Relaxed structures from a DFT study of these cases:
- an O vacancy with added NH near the interface of amorphous HfO2 on amorphous SiO2
- an O vacancy near the interface of amorphous HfO2 on amorphous SiO2

They can include metastable forms and reference structures, such as a clean host or a free molecule. Learned potentials proposed many of the starting structures, and made any amorphous part.

A periodic cell (HHf40NO149Si35, charge +1, net moment 1 μB), relaxed in HSE06:
226
Lattice="11 0 0 0 11 0 0 0 24.3671" pbc="T T T"
O 7.031 3.697 0.073
Hf 8.056 7.366 0.111
Si 7.987 2.383 0.183
Hf 3.322 10.771 0.207
O 1.216 3.275 0.538
O 0.802 8.734 0.491
O 7.026 1.268 0.932
Hf 4.354 7.616 0.872
O 9.311 2.82 1.058
Hf 10.625 4.633 1.118
O 6.268 8.023 1.204
O 1.638 0.269 1.257
Hf 10.828 10.371 1.292
O 8.751 5.832 1.444
O 9.046 8.729 1.37
Hf 7.274 10.091 1.453
O 9.049 0.154 1.939
O 3.992 0.898 1.853
O 3.436 9.28 1.858
Hf 2.24 2.112 2.042
O 0.676 5.885 2.265
O 3.468 6.71 2.445
O 4.196 3.387 2.499
Hf 5.669 1.961 2.672
O 0.203 1.474 2.918
O 0.229 9.129 2.939
O 5.837 10.799 2.902
O 7.396 3.019 2.95
Hf 9.267 1.89 3.062
Hf 7.929 4.966 3.142
O 9.843 4.139 3.198
Hf 1.667 7.645 3.188
O 7.57 9.173 3.279
O 1.579 3.502 3.386
Hf 9.362 8.31 3.375
Hf 3.727 10.467 3.476
Hf 4.027 5.091 3.64
O 6.007 5.515 3.575
O 2.568 1.03 3.905
O 8.203 0.608 4.329
Hf 0.417 5.008 4.288
O 8.357 6.685 4.262
O 10.945 7.124 4.376
O 2.768 8.77 4.452
O 5.386 1.691 4.613
O 2.223 5.995 4.57
Hf 6.679 10.142 4.808
Hf 1.131 1.998 4.951
O 10.008 2.336 5.148
O 4.687 10.19 5.194
O 3.905 3.9 5.306
O 9.315 9.102 5.279
O 7.665 4.446 5.391
O 6.172 8.215 5.41
O 4.531 6.304 5.53
Hf 6.591 6.266 5.572
O 0.298 0.187 5.653
O 1.286 3.89 5.798
Hf 9.214 0.37 6.046
O 10.201 5.315 5.98
Hf 4.157 8.376 6.098
Hf 9.86 7.321 6.168
Hf 4.463 2.204 6.304
Hf 9.098 3.643 6.512
Hf 2.772 5.157 6.548
O 2.439 1.649 6.596
O 7.32 10.677 6.659
O 8.073 6.794 7.007
O 8.392 1.861 7.129
O 0.459 8.064 7.132
Hf 0.842 10.11 7.192
O 3.188 7.014 7.408
O 2.779 9.683 7.353
O 4.899 0.564 7.51
O 5.92 2.89 7.568
O 9.83 10.332 7.734
O 3.432 3.704 7.926
O 5.103 8.737 7.878
O 0.04 3.061 8.021
O 1.258 5.545 8.008
O 5.824 5.772 8.105
Hf 6.782 0.989 8.183
O 8.852 4.288 8.424
Hf 1.855 2.258 8.471
O 0.903 0.471 8.668
Hf 1.732 7.44 8.737
Hf 7.781 6.016 8.871
Hf 4.043 10.339 8.915
Hf 5.128 4.008 9.215
Hf 10.848 4.652 9.211
Hf 4.944 7.369 9.328
O 9.749 6.499 9.358
O 3.343 1.279 9.484
O 8.437 1.106 9.608
O 0.474 8.968 9.586
O 6.126 10.442 9.554
O 3.231 8.485 9.658
Hf 10.108 10.832 9.696
O 6.986 7.565 9.838
O 3.818 5.801 9.92
O 5.986 2.206 10.025
O 6.924 4.61 10.166
O 1.391 3.584 10.278
O 1.11 6.333 10.469
Hf 7.982 2.878 10.555
O 9.089 9.268 10.642
Hf 10.475 7.736 10.821
O 9.821 3.773 10.908
O 4.003 3.645 10.981
Hf 7.065 9.372 10.952
O 10.804 0.972 11.094
O 3.912 10.584 11.219
O 5.168 8.34 11.279
Hf 4.187 1.674 11.369
Hf 2.618 5.088 11.413
Hf 0.28 2.658 11.883
H 9.271 5.47 12.136
N 9.115 6.483 12.154
Si 4.187 9.306 12.16
O 7.352 10.867 12.163
O 2.366 1.915 12.326
O 7.859 2.415 12.416
O 0.213 7.805 12.632
O 5.437 1.553 12.867
Si 6.996 1.175 13.031
O 0.972 4.397 12.978
O 3.485 5.884 13
O 7.299 8.187 13.032
O 2.917 8.706 12.962
O 5.205 9.747 13.376
Si 8.38 7.112 13.612
O 0.314 1.932 13.75
Si 1.835 1.439 13.821
O 1.95 10.862 13.936
Si 6.131 8.686 14.145
Si 0.057 7.612 14.221
O 9.602 4.214 14.257
Si 2.334 9.376 14.336
Si 0.218 4.573 14.444
O 7.681 5.931 14.426
Si 4.319 6.031 14.367
O 5.33 7.322 14.376
O 9.472 7.878 14.504
O 7.418 0.917 14.566
O 5.089 4.618 14.605
O 0.4 6.148 14.739
O 2.779 2.148 14.893
O 1.023 8.663 14.928
Si 8.4 4.719 15.252
O 7.013 9.397 15.295
O 3.424 9.358 15.521
O 3.471 6.282 15.738
Si 7.641 10.865 15.747
O 7.206 3.76 15.785
O 0.674 3.856 15.805
Si 5.586 3.895 15.977
O 9.187 10.924 16.245
O 4.915 2.449 16.268
Si 3.368 2 16.388
O 9.199 5.302 16.511
O 3.072 0.518 16.923
O 0.283 1.442 16.856
Si 3.363 9.95 17.026
O 6.816 0.291 17.055
Si 0.869 2.95 17.123
O 5.055 4.811 17.218
Si 4.196 6.196 17.195
O 2.472 2.933 17.363
O 5.31 7.343 17.43
Si 9.981 0.672 17.456
O 4.769 9.836 17.722
O 2.37 9.065 17.931
Si 8.944 5.7 18.047
O 7.617 6.546 18.149
O 9.134 1.833 18.24
Si 6.17 10.374 18.194
O 3.088 6.479 18.334
O 0.141 3.482 18.474
O 10.19 6.578 18.533
O 7.024 9.037 18.52
Si 6.45 7.523 18.563
O 10.346 10.585 18.596
O 8.713 4.359 18.901
Si 2.606 7.882 19.024
Si 9.687 3.1 19.1
O 5.98 0.261 19.504
O 1.224 7.625 19.746
Si 10.688 7.251 19.901
O 5.928 7.125 20.044
Si 9.893 10.215 20.109
O 3.665 8.376 20.16
O 9.884 8.612 20.253
O 8.419 10.769 20.45
Si 7.016 0.518 20.692
O 9.691 2.819 20.706
O 7.204 2.103 20.804
O 10.496 6.172 21.096
Si 4.74 7.556 21.057
O 10.932 10.914 21.137
Si 8.363 2.843 21.642
O 3.959 6.279 21.664
O 7.838 4.318 22.016
O 6.319 10.979 22.033
O 5.415 8.494 22.217
Si 0.461 0.353 22.587
O 1.03 1.885 22.558
O 5.221 4.232 22.645
Si 10.695 6.592 22.646
O 1.061 7.52 22.579
O 2.62 4.124 22.762
Si 3.9 5.154 22.842
O 1.759 10.302 22.914
Si 6.135 9.723 22.991
O 8.527 2.034 23.052
Si 6.703 4.631 23.137
O 9.454 7.457 23.138
Si 1.993 2.817 23.487
O 6.793 6.162 23.546
Si 1.615 8.698 23.493
O 10.821 5.353 23.683
O 10.474 0.055 23.797
O 3.201 8.637 23.829
O 7.511 9.34 23.758
O 3.106 1.809 24.102
O 3.955 5.945 24.242
O 5.274 10.244 24.283

A periodic cell (HHf40NO149Si35), relaxed in HSE06:
226
Lattice="11 0 0 0 11 0 0 0 24.3671" pbc="T T T"
O 7.028 3.693 0.074
Si 7.985 2.381 0.192
Hf 8.04 7.36 0.163
Hf 3.332 10.774 0.221
O 1.204 3.28 0.562
O 0.815 8.761 0.577
O 7.019 1.271 0.934
Hf 4.334 7.61 0.894
O 9.298 2.814 1.082
Hf 10.593 4.623 1.157
O 6.245 8.024 1.212
O 1.663 0.275 1.28
O 9.029 8.722 1.409
Hf 10.835 10.425 1.397
O 8.724 5.846 1.521
Hf 7.266 10.091 1.48
O 4.001 0.909 1.867
O 3.484 9.304 1.857
O 9.008 0.151 1.973
Hf 2.245 2.114 2.062
O 0.66 5.863 2.291
O 4.164 3.395 2.526
O 3.446 6.716 2.467
Hf 5.654 1.966 2.7
O 0.151 1.371 2.903
O 5.845 10.805 2.928
O 7.377 3.023 2.983
O 0.196 9.125 2.999
Hf 9.235 1.882 3.103
O 9.821 4.122 3.229
Hf 7.909 4.973 3.242
Hf 1.624 7.623 3.224
O 7.537 9.132 3.299
O 1.498 3.446 3.403
Hf 9.334 8.282 3.416
Hf 3.732 10.468 3.489
O 5.993 5.516 3.644
Hf 4.026 5.106 3.676
O 2.544 1.016 3.908
Hf 0.396 4.978 4.329
O 8.181 0.588 4.359
O 8.355 6.672 4.362
O 10.919 7.093 4.401
O 2.76 8.766 4.442
O 5.342 1.694 4.625
O 2.201 5.978 4.586
Hf 6.677 10.092 4.844
Hf 1.119 1.964 4.985
O 9.998 2.319 5.166
O 4.689 10.169 5.203
O 3.894 3.894 5.316
O 9.28 9.085 5.313
O 7.657 4.43 5.445
O 6.15 8.17 5.458
O 4.488 6.291 5.574
O 0.285 0.161 5.693
Hf 6.556 6.227 5.728
O 1.288 3.87 5.812
O 10.191 5.287 6.027
Hf 9.203 0.338 6.073
Hf 4.121 8.372 6.119
Hf 9.828 7.287 6.219
Hf 4.45 2.206 6.337
O 2.429 1.641 6.607
Hf 9.094 3.613 6.58
Hf 2.768 5.15 6.577
O 7.303 10.65 6.686
O 8.379 1.831 7.147
O 8.063 6.783 7.087
O 0.476 8.03 7.104
Hf 0.819 10.07 7.239
O 2.768 9.701 7.337
O 4.882 0.56 7.523
O 3.179 7.011 7.456
O 5.922 2.879 7.583
O 9.801 10.313 7.759
O 3.437 3.68 7.927
O 5.075 8.755 7.879
O 0.014 3.048 8
O 1.28 5.502 8.023
O 5.86 5.766 8.073
Hf 6.763 0.966 8.212
Hf 1.837 2.241 8.491
O 8.816 4.251 8.488
O 0.887 0.465 8.688
Hf 1.677 7.413 8.771
Hf 4.021 10.33 8.933
Hf 7.824 6.049 8.996
Hf 5.13 4.005 9.227
Hf 10.844 4.633 9.213
O 9.843 6.508 9.195
Hf 4.902 7.364 9.305
O 3.331 1.267 9.496
O 0.433 8.951 9.546
O 8.429 1.098 9.624
O 6.084 10.449 9.583
O 3.188 8.479 9.65
Hf 10.094 10.793 9.727
O 6.92 7.628 9.767
O 3.825 5.77 9.921
O 5.979 2.2 10.034
O 6.891 4.612 10.182
O 1.393 3.543 10.266
Hf 7.983 2.884 10.544
O 1.093 6.284 10.491
O 9.064 9.249 10.649
O 9.838 3.732 10.897
Hf 10.426 7.68 10.875
O 3.999 3.624 10.994
Hf 7.044 9.348 10.981
O 10.803 0.93 11.124
O 5.12 8.324 11.274
O 3.886 10.572 11.254
Hf 4.198 1.655 11.379
Hf 2.615 5.064 11.431
Hf 0.282 2.626 11.885
H 9.144 5.479 11.851
N 8.964 6.478 11.857
Si 4.179 9.293 12.192
O 7.357 10.878 12.151
O 2.373 1.891 12.334
O 7.865 2.422 12.41
O 0.338 7.972 12.563
O 5.448 1.552 12.882
Si 7.011 1.179 13.026
O 1.016 4.363 12.96
O 3.5 5.89 12.995
O 7.274 8.193 12.961
O 2.933 8.692 13.022
Si 8.385 7.021 13.335
O 5.226 9.731 13.386
Si 1.844 1.432 13.832
O 0.324 1.928 13.765
O 1.955 10.86 13.972
Si 0.04 7.648 14.105
Si 6.18 8.666 14.126
O 7.692 5.885 14.25
O 9.634 4.192 14.263
O 9.438 7.82 14.29
Si 0.235 4.596 14.409
Si 4.334 6.043 14.362
O 5.362 7.315 14.395
Si 2.295 9.361 14.37
O 7.455 0.915 14.558
O 5.08 4.618 14.606
O 0.418 6.178 14.616
O 2.792 2.152 14.898
O 0.962 8.667 14.939
Si 8.404 4.765 15.181
O 7.058 9.385 15.277
O 3.374 9.345 15.568
O 3.483 6.3 15.735
Si 7.662 10.854 15.734
O 7.222 3.807 15.773
O 0.702 3.919 15.798
Si 5.603 3.917 15.975
O 4.929 2.471 16.282
O 9.199 10.918 16.269
Si 3.381 2.019 16.392
O 9.159 5.424 16.443
O 0.283 1.478 16.835
O 3.085 0.542 16.945
O 6.808 0.28 17.026
Si 0.877 2.986 17.101
Si 3.344 9.968 17.055
O 5.068 4.835 17.217
Si 4.21 6.22 17.188
O 2.478 2.956 17.358
O 5.329 7.36 17.435
Si 10.002 0.69 17.456
O 4.755 9.843 17.745
Si 8.947 5.734 18.003
O 2.351 9.105 17.988
O 9.14 1.839 18.238
O 7.638 6.588 18.201
Si 6.162 10.392 18.186
O 3.101 6.512 18.328
O 0.144 3.503 18.457
O 10.21 6.566 18.538
O 7.013 9.062 18.546
Si 6.45 7.545 18.584
O 10.401 10.629 18.616
O 8.708 4.367 18.815
Si 2.605 7.896 19.046
Si 9.684 3.124 19.074
O 5.989 0.304 19.483
O 1.235 7.596 19.777
Si 10.69 7.247 19.91
O 5.914 7.136 20.058
Si 9.911 10.231 20.112
O 3.658 8.386 20.189
O 9.9 8.625 20.231
O 8.43 10.785 20.416
Si 7.027 0.524 20.678
O 9.676 2.87 20.687
O 7.207 2.107 20.82
O 10.479 6.191 21.122
Si 4.732 7.559 21.079
O 10.906 10.912 21.195
Si 8.363 2.864 21.645
O 3.948 6.279 21.679
O 7.818 4.333 22.016
O 6.342 10.95 22.008
O 5.411 8.488 22.242
Si 0.438 0.351 22.647
O 1.008 1.885 22.593
O 1.022 7.533 22.646
O 5.207 4.234 22.659
Si 10.659 6.601 22.681
O 2.602 4.124 22.773
Si 3.884 5.153 22.858
Si 6.144 9.722 22.999
O 1.738 10.302 22.957
O 8.545 2.059 23.056
Si 6.691 4.635 23.15
O 9.414 7.463 23.159
Si 1.978 2.82 23.512
O 6.78 6.16 23.575
Si 1.592 8.706 23.559
O 10.77 5.356 23.717
O 7.507 9.338 23.785
O 10.47 0.061 23.873
O 3.187 8.633 23.85
O 3.102 1.82 24.116
O 3.932 5.938 24.259
O 5.276 10.276 24.266

A periodic cell (HHf40NO149Si35, charge -1, net moment 1 μB), relaxed in HSE06:
226
Lattice="11 0 0 0 11 0 0 0 24.3671" pbc="T T T"
O 7.011 3.656 0.047
Si 7.989 2.356 0.167
Hf 8.024 7.351 0.163
Hf 3.28 10.756 0.238
O 0.76 8.678 0.499
O 1.169 3.266 0.551
O 7.037 1.228 0.9
Hf 4.309 7.601 0.911
O 9.301 2.801 1.05
Hf 10.579 4.644 1.145
O 6.227 8.022 1.226
O 1.567 0.249 1.277
Hf 10.786 10.292 1.302
O 8.708 5.764 1.399
O 9.021 8.686 1.446
Hf 7.294 10.094 1.512
O 3.949 0.889 1.862
O 3.454 9.299 1.853
O 9.062 0.154 1.971
Hf 2.195 2.113 2.077
O 0.607 5.908 2.302
O 4.154 3.361 2.474
O 3.401 6.716 2.467
Hf 5.637 1.954 2.683
O 7.381 2.969 2.932
O 5.833 10.818 2.91
O 0.21 1.554 2.968
O 0.203 9.117 2.987
Hf 9.268 1.904 3.106
Hf 7.862 4.938 3.125
O 9.81 4.141 3.201
Hf 1.614 7.626 3.276
O 7.583 9.22 3.346
O 1.608 3.564 3.392
O 5.932 5.456 3.506
Hf 9.351 8.303 3.543
Hf 3.703 10.476 3.498
Hf 3.958 5.054 3.631
O 2.546 1.042 3.921
O 8.249 6.665 4.166
Hf 0.361 5.028 4.343
O 8.231 0.612 4.373
O 2.765 8.798 4.449
O 10.915 7.116 4.484
O 5.374 1.719 4.621
O 2.192 6.013 4.604
Hf 6.667 10.182 4.86
Hf 1.121 2.043 4.986
O 9.99 2.396 5.186
O 4.675 10.23 5.204
O 3.886 3.904 5.295
O 7.622 4.439 5.345
O 6.147 8.246 5.389
O 9.281 9.025 5.434
O 4.528 6.315 5.533
O 0.274 0.231 5.646
Hf 6.596 6.293 5.55
O 1.277 3.92 5.806
O 10.145 5.327 6.024
Hf 9.211 0.403 6.122
Hf 4.157 8.41 6.12
Hf 4.464 2.243 6.347
Hf 9.882 7.297 6.488
O 2.433 1.671 6.609
Hf 9.028 3.684 6.553
Hf 2.8 5.199 6.567
O 7.322 10.703 6.7
O 7.96 6.76 7.013
O 0.633 8.173 7.042
O 8.386 1.889 7.184
Hf 0.899 10.193 7.191
O 2.832 9.759 7.306
O 4.905 0.609 7.51
O 3.283 7.032 7.486
O 5.937 2.927 7.589
O 9.878 10.367 7.76
O 3.456 3.727 7.919
O 1.288 5.595 7.902
O 5.114 8.816 7.854
O 0.041 3.073 8.033
Hf 6.771 1.023 8.243
O 5.858 5.775 8.207
O 8.873 4.365 8.447
Hf 1.842 2.311 8.498
O 0.964 0.498 8.711
O 9.903 6.807 8.676
Hf 1.707 7.508 8.721
Hf 4.033 10.388 8.927
Hf 7.847 6.098 9.02
Hf 10.869 4.764 9.175
Hf 5.164 4.054 9.257
Hf 4.915 7.404 9.269
O 3.372 1.328 9.497
O 8.44 1.074 9.646
O 3.205 8.55 9.628
O 0.466 8.999 9.574
O 6.074 10.505 9.575
O 6.915 7.717 9.695
Hf 10.17 10.752 9.752
O 5.994 2.215 10.048
O 3.849 5.818 9.965
O 6.957 4.584 10.182
O 1.43 3.608 10.27
O 1.119 6.271 10.326
Hf 8.026 2.861 10.578
O 9.059 9.236 10.616
Hf 10.402 7.555 10.721
O 9.855 3.7 10.874
Hf 7.061 9.389 10.932
O 4.023 3.671 11.032
O 10.827 0.932 11.145
O 5.122 8.364 11.252
O 3.9 10.619 11.258
Hf 4.225 1.694 11.375
Hf 2.628 5.109 11.408
H 9.051 5.478 11.646
N 8.748 6.448 11.574
Hf 0.309 2.659 11.849
Si 4.169 9.318 12.167
O 7.326 10.867 12.189
O 2.389 1.914 12.325
O 7.876 2.414 12.445
O 0.35 7.6 12.438
O 5.446 1.572 12.911
O 7.213 8.183 12.879
O 2.874 8.721 12.933
Si 7.003 1.181 13.05
O 0.989 4.385 12.987
O 3.477 5.912 13.028
Si 8.284 6.949 13.119
O 5.165 9.711 13.423
Si 1.842 1.453 13.809
O 0.331 1.969 13.753
O 7.633 5.775 14.023
Si 0.003 7.511 13.989
O 1.94 10.881 13.961
O 9.391 7.665 14.074
Si 6.172 8.65 14.089
O 9.633 4.194 14.347
Si 2.206 9.352 14.28
Si 4.33 6.038 14.379
O 5.384 7.292 14.412
Si 0.239 4.567 14.453
O 7.447 0.917 14.584
O 5.05 4.597 14.616
O 0.413 6.147 14.731
O 0.818 8.686 14.729
O 2.798 2.145 14.891
Si 8.343 4.815 15.121
O 7.092 9.355 15.22
O 3.226 9.246 15.527
O 7.213 3.819 15.75
Si 7.69 10.812 15.707
O 0.706 3.879 15.846
O 3.524 6.299 15.781
Si 5.598 3.876 15.961
O 4.967 2.408 16.245
O 9.239 10.86 16.209
Si 3.418 1.965 16.363
O 8.925 5.675 16.363
O 0.334 1.4 16.811
O 3.152 0.479 16.899
O 6.87 0.199 17.035
Si 3.345 9.897 16.99
Si 0.923 2.906 17.108
O 5.043 4.739 17.236
Si 4.271 6.173 17.217
Si 10.04 0.613 17.407
O 2.524 2.878 17.361
O 5.488 7.211 17.448
O 4.808 9.708 17.57
Si 8.957 5.733 17.964
O 2.381 9.104 18.013
Si 6.158 10.3 18.143
O 9.177 1.748 18.201
O 3.193 6.532 18.368
O 0.209 3.379 18.49
O 10.292 6.474 18.47
O 8.768 4.267 18.59
O 7.749 6.55 18.563
O 7.011 9.001 18.584
O 10.422 10.541 18.56
Si 6.488 7.476 18.684
Si 9.705 3.049 19.015
Si 2.625 7.894 19.068
O 5.935 0.214 19.44
O 1.243 7.548 19.751
Si 10.697 7.188 19.858
O 5.842 7.112 20.117
Si 9.904 10.173 20.055
O 3.625 8.41 20.248
O 9.895 8.566 20.166
O 8.42 10.739 20.336
Si 7.003 0.453 20.617
O 9.616 2.867 20.632
O 7.174 2.039 20.767
O 10.449 6.156 21.086
Si 4.678 7.553 21.139
O 10.892 10.872 21.137
Si 8.309 2.828 21.598
O 3.875 6.275 21.716
O 7.745 4.291 21.964
O 6.351 10.88 21.96
O 5.387 8.452 22.3
Si 0.407 0.31 22.601
O 0.962 1.851 22.579
Si 10.636 6.585 22.644
O 0.998 7.522 22.563
O 5.168 4.228 22.663
O 2.567 4.095 22.777
Si 3.84 5.133 22.884
O 1.712 10.272 22.926
O 8.524 2.043 23.015
Si 6.12 9.713 23.016
Si 6.662 4.614 23.138
O 9.389 7.443 23.137
Si 1.931 2.789 23.508
Si 1.576 8.668 23.503
O 6.773 6.137 23.567
O 10.787 5.354 23.686
O 3.156 8.6 23.847
O 7.482 9.344 23.813
O 10.413 10.986 23.797
O 3.051 1.783 24.101
O 5.216 10.3 24.227
O 3.906 5.912 24.286

A periodic cell (HHf40NO149Si35, charge -2), relaxed in HSE06:
226
Lattice="11 0 0 0 11 0 0 0 24.3671" pbc="T T T"
O 7.001 3.673 0.04
Si 7.972 2.366 0.159
Hf 8.023 7.349 0.198
Hf 3.308 10.779 0.2
O 1.192 3.252 0.549
O 0.755 8.761 0.565
O 7.01 1.246 0.88
Hf 4.302 7.619 0.91
O 9.289 2.804 1.036
O 1.643 0.271 1.248
Hf 10.569 4.627 1.151
O 6.221 8.02 1.233
O 8.712 5.768 1.43
Hf 10.816 10.428 1.425
O 8.991 8.68 1.474
Hf 7.274 10.091 1.518
O 3.969 0.923 1.837
O 3.487 9.321 1.832
O 8.995 0.162 1.981
Hf 2.202 2.11 2.082
O 0.627 5.871 2.292
O 4.12 3.384 2.51
O 3.408 6.736 2.469
Hf 5.628 1.975 2.693
O 0.148 1.372 2.845
O 7.373 2.988 2.927
O 5.829 10.838 2.915
O 0.187 9.139 3.021
Hf 9.249 1.905 3.116
O 9.807 4.124 3.197
Hf 7.87 4.951 3.178
Hf 1.587 7.618 3.27
O 1.476 3.455 3.407
O 7.562 9.224 3.364
O 5.956 5.488 3.5
Hf 3.71 10.477 3.478
Hf 9.336 8.309 3.554
Hf 4.011 5.107 3.662
O 2.53 1.03 3.898
O 8.263 6.673 4.231
O 8.223 0.627 4.383
Hf 0.364 5 4.355
O 2.759 8.8 4.413
O 10.912 7.095 4.451
O 5.389 1.729 4.63
O 2.198 5.995 4.592
Hf 6.658 10.19 4.878
Hf 1.154 2.023 5.028
O 10.028 2.396 5.165
O 4.665 10.234 5.191
O 3.902 3.902 5.293
O 7.627 4.437 5.366
O 6.143 8.245 5.39
O 9.303 9.038 5.436
O 4.541 6.304 5.54
O 0.308 0.217 5.651
Hf 6.634 6.311 5.652
O 1.305 3.916 5.817
O 10.154 5.313 6.015
Hf 9.237 0.381 6.116
Hf 4.138 8.416 6.107
Hf 4.526 2.266 6.379
Hf 9.889 7.288 6.496
O 2.485 1.696 6.604
Hf 9.034 3.676 6.587
Hf 2.818 5.186 6.578
O 7.343 10.693 6.704
O 0.678 8.138 7.004
O 7.993 6.775 7.062
O 8.436 1.866 7.191
Hf 0.917 10.151 7.195
O 2.85 9.762 7.298
O 4.942 0.622 7.523
O 3.309 7.015 7.496
O 5.996 2.929 7.624
O 9.901 10.36 7.745
O 5.106 8.828 7.798
O 3.507 3.731 7.929
O 1.298 5.576 7.908
O 0.078 3.071 8.046
O 5.905 5.749 8.222
Hf 6.811 0.96 8.301
O 8.905 4.429 8.437
Hf 1.893 2.307 8.505
O 9.954 6.883 8.64
O 0.997 0.515 8.666
Hf 1.723 7.5 8.731
Hf 4.119 10.373 8.951
Hf 10.893 4.743 9.201
Hf 7.936 6.144 9.192
Hf 4.931 7.398 9.206
Hf 5.221 4.062 9.276
O 6.886 7.833 9.434
O 3.399 1.313 9.509
O 0.509 8.99 9.539
O 3.245 8.543 9.619
O 6.125 10.466 9.58
O 8.508 1.141 9.661
Hf 10.209 10.872 9.718
O 3.891 5.807 9.973
O 6.029 2.215 10.078
O 1.477 3.607 10.278
O 7.007 4.608 10.26
O 1.151 6.276 10.319
H 9.777 5.67 10.481
O 9.189 9.395 10.559
Hf 8.031 2.851 10.663
Hf 10.342 7.606 10.674
O 9.915 3.503 10.831
O 4.062 3.66 11.047
Hf 7.23 9.085 11.041
O 0.019 0.848 11.182
O 5.169 8.295 11.288
O 3.953 10.588 11.263
Hf 4.273 1.67 11.376
Hf 2.659 5.107 11.389
N 8.398 7.106 11.363
Hf 0.377 2.607 11.861
Si 4.213 9.282 12.169
O 7.294 10.743 12.157
O 2.454 1.906 12.351
O 0.281 7.485 12.391
O 7.917 2.288 12.497
O 5.473 1.51 12.922
O 2.866 8.695 12.883
Si 7.013 1.045 13.037
O 0.994 4.352 13.004
Si 8.226 7.026 13.02
O 3.447 5.907 13.051
O 7.129 8.254 13.109
O 5.078 9.685 13.524
Si 1.894 1.438 13.823
O 0.376 1.925 13.774
O 7.674 5.716 13.829
Si 10.972 7.468 13.95
O 9.367 7.617 14.036
O 2.024 10.871 13.996
Si 2.212 9.318 14.238
Si 6.059 8.648 14.262
O 9.642 4.16 14.375
Si 4.264 6.004 14.42
Si 0.243 4.547 14.458
O 5.321 7.249 14.541
O 7.433 0.793 14.589
O 4.993 4.565 14.632
O 0.791 8.68 14.629
O 0.402 6.133 14.736
O 2.823 2.17 14.905
Si 8.326 4.841 15.037
O 6.956 9.329 15.431
O 3.18 9.159 15.53
O 7.195 3.856 15.701
O 3.435 6.222 15.821
Si 7.648 10.781 15.791
O 0.717 3.869 15.86
Si 5.588 3.871 15.968
O 4.971 2.399 16.292
O 8.85 5.749 16.287
O 9.209 10.815 16.273
Si 3.418 1.95 16.376
O 3.109 0.448 16.85
O 0.31 1.387 16.827
Si 3.317 9.867 16.964
O 6.873 0.255 17.125
Si 0.916 2.889 17.116
O 5.048 4.743 17.25
Si 4.206 6.139 17.245
Si 10.02 0.607 17.438
O 2.515 2.84 17.39
O 5.372 7.234 17.49
O 4.789 9.745 17.538
Si 8.905 5.768 17.893
O 2.373 9.077 18.007
O 9.154 1.756 18.205
Si 6.117 10.317 18.174
O 3.123 6.479 18.403
O 0.198 3.378 18.493
O 8.762 4.285 18.492
O 7.669 6.537 18.503
O 10.218 6.518 18.46
O 6.95 9 18.608
O 10.419 10.565 18.616
Si 6.425 7.476 18.686
Si 9.679 3.077 18.987
Si 2.589 7.873 19.073
O 5.859 0.197 19.49
O 1.191 7.575 19.748
Si 10.645 7.205 19.859
O 5.823 7.094 20.135
Si 9.86 10.188 20.093
O 3.604 8.398 20.236
O 9.841 8.578 20.186
O 8.366 10.751 20.323
Si 6.957 0.468 20.635
O 9.563 2.925 20.604
O 7.134 2.056 20.758
O 10.438 6.171 21.091
Si 4.656 7.557 21.145
O 10.806 10.88 21.21
Si 8.268 2.857 21.584
O 3.845 6.289 21.723
O 7.7 4.318 21.95
O 6.343 10.906 21.998
O 5.37 8.474 22.287
O 0.934 1.87 22.576
O 0.964 7.543 22.622
Si 0.37 0.332 22.653
O 5.142 4.247 22.672
Si 10.618 6.585 22.659
O 2.542 4.112 22.764
Si 3.811 5.148 22.891
O 1.677 10.289 22.934
O 8.501 2.069 22.994
Si 6.132 9.707 23.025
Si 6.636 4.637 23.145
O 9.361 7.428 23.145
Si 1.935 2.788 23.491
O 6.746 6.156 23.582
Si 1.54 8.702 23.556
O 10.768 5.342 23.686
O 3.136 8.624 23.844
O 7.495 9.328 23.803
O 10.415 0.053 23.887
O 3.086 1.778 24.007
O 3.87 5.927 24.289
O 5.247 10.275 24.258
